When BaNi(CO3)2 in #148 is calculated with r2SCAN+U, the electron band mass is 5.40 m_0.
When InAlCl6 in #5 is calculated with r2SCAN+rVV10, the effective mass of holes in a direction inclined at 4° to [101] is 1.8 m_0, the hole effective mass along the b axis is 4.1 m_0 and the effective mass of holes in a direction inclined at 4° to [10−1] is 7.6 m_0.